GeSb2Se4 (R3m) was studied in r²SCAN+rVV10, where its formation energy equals -0.2 eV/atom.
hexagonal Zr12Pb5C8 (P63/mmc, #194) was studied in DFT-r2SCAN, where its formation energy equals -0.8 eV/atom.
trigonal CuTe2 (P-3m1, #164) was studied in r²SCAN+rVV10, where its formation energy equals 0.0 eV/atom.
Within r²SCAN+rVV10, triclinic Ca2Y2HfSi3O13 (P-1, #2) is found to have a formation energy of -3.5 eV/atom.